Calculated properties

We ran DFT-HSE06 on MnGa₂S₄ (manganese gallium sulfide) in I4̄ and found that its high-frequency dielectric constant ε_∞ is 5.12, its index of refraction is 2.26, its birefringence is 0.013, its normal-incidence reflectivity from ε_∞ is 0.150 and its electronic polarisability is 21.1 Å³ per formula unit.
When CuMgO₂ (copper magnesium oxide) in P2₁/m is calculated with r2SCAN and HSE06, the high-frequency dielectric constant ε_∞ is 4.03, the lattice contribution to the static dielectric constant is 6.33, the index of refraction is 2.01, the birefringence is 0.308, the normal-incidence reflectivity from ε_∞ is 0.112 and the electronic polarisability is 4.75 Å³ per formula unit.
When HfTaVO₆ (hafnium tantalum vanadium oxide) in P4₂nm is calculated with DFT-HSE06, the high-frequency dielectric constant ε_∞ is 4.67, the index of refraction is 2.16, the birefringence is 0.093, the normal-incidence reflectivity from ε_∞ is 0.135 and the electronic polarisability is 13.7 Å³ per formula unit.
We ran DFT-r2SCAN on K₂ReH₉ (potassium rhenium hydride) in P6̄2m and found that its high-frequency dielectric constant ε_∞ is 2.69, its lattice contribution to the static dielectric constant is 4.24, its index of refraction is 1.64, its birefringence is 0.003, its normal-incidence reflectivity from ε_∞ is 0.059 and its electronic polarisability is 12.4 Å³ per formula unit.
We ran DFT-HSE06 on Y₅Nb₂O₁₂ (yttrium niobium oxide) in C2/m and found that its high-frequency dielectric constant ε_∞ is 4.74, its index of refraction is 2.18, its birefringence is 0.571, its normal-incidence reflectivity from ε_∞ is 0.137 and its electronic polarisability is 33.8 Å³ per formula unit.
We ran DFT-HSE06 on Zn₂GeSiN₄ in I4̄2m and found that its high-frequency dielectric constant ε_∞ is 4.93, its index of refraction is 2.22, its birefringence is 0.001, its normal-incidence reflectivity from ε_∞ is 0.144 and its electronic polarisability is 11.6 Å³ per formula unit.
When AgAl5Se8 in P-42m is calculated with DFT-HSE06, the high-frequency dielectric constant ε_∞ is 5.51, the index of refraction is 2.35, the birefringence is 0.003, the normal-incidence reflectivity from ε_∞ is 0.162 and the electronic polarisability is 49.1 Å³ per formula unit.
We ran r2SCAN and r2SCAN+rVV10 on Cs₂GeSe₄ in C2/m and found that its high-frequency dielectric constant ε_∞ is 4.26, its lattice contribution to the static dielectric constant is 2.49, its index of refraction is 2.06, its birefringence is 0.186, its normal-incidence reflectivity from ε_∞ is 0.121 and its electronic polarisability is 31.0 Å³ per formula unit.
When Mg₃PN in P4/mbm is calculated with DFT-HSE06, the high-frequency dielectric constant ε_∞ is 7.64, the index of refraction is 2.76, the birefringence is 0.013, the normal-incidence reflectivity from ε_∞ is 0.220 and the electronic polarisability is 11.8 Å³ per formula unit.
When NH₄BePO₄ in Pna2₁ is calculated with DFT-r2SCAN, the high-frequency dielectric constant ε_∞ is 2.47, the lattice contribution to the static dielectric constant is 4.15, the index of refraction is 1.57, the birefringence is 0.021, the normal-incidence reflectivity from ε_∞ is 0.049 and the electronic polarisability is 7.25 Å³ per formula unit.
When CsYbCl₃ (cesium ytterbium chloride) in Pm3̄m is calculated with r2SCAN and r2SCAN+rVV10, the high-frequency dielectric constant ε_∞ is 3.21, the lattice contribution to the static dielectric constant is 5.96, the index of refraction is 1.79, the birefringence is 0.000, the normal-incidence reflectivity from ε_∞ is 0.081 and the electronic polarisability is 15.6 Å³ per formula unit.
When CsTi(C₂O₄)₂·5H₂O in P2₁/m is calculated with DFT-HSE06, the high-frequency dielectric constant ε_∞ is 2.60, the index of refraction is 1.61, the birefringence is 0.265, the normal-incidence reflectivity from ε_∞ is 0.055 and the electronic polarisability is 23.3 Å³ per formula unit.
When elpasolite K₂LiAlF₆ is calculated with DFT-HSE06, the high-frequency dielectric constant ε_∞ is 1.99, the index of refraction is 1.41, the birefringence is 0.000, the normal-incidence reflectivity from ε_∞ is 0.029 and the electronic polarisability is 7.10 Å³ per formula unit. Measurements on K2LiAlF6 (phase not stated) find a refractive index of 1.391 (single crystal, at 589 nm, in the basal plane).
We ran DFT-HSE06 on Sr₄Cu₂O₇ (strontium copper oxide) in P2₁/c and found that its high-frequency dielectric constant ε_∞ is 5.12, its index of refraction is 2.26, its birefringence is 0.029, its normal-incidence reflectivity from ε_∞ is 0.150 and its electronic polarisability is 24.8 Å³ per formula unit.
We ran DFT-HSE06 on MgCrP₂O₇ in C2 and found that its high-frequency dielectric constant ε_∞ is 2.81, its index of refraction is 1.68, its birefringence is 0.015, its normal-incidence reflectivity from ε_∞ is 0.064 and its electronic polarisability is 10.9 Å³ per formula unit.
When ZnInCrS4 in Imma is calculated with DFT-HSE06, the high-frequency dielectric constant ε_∞ is 6.78, the index of refraction is 2.60, the birefringence is 0.081, the normal-incidence reflectivity from ε_∞ is 0.198 and the electronic polarisability is 21.7 Å³ per formula unit.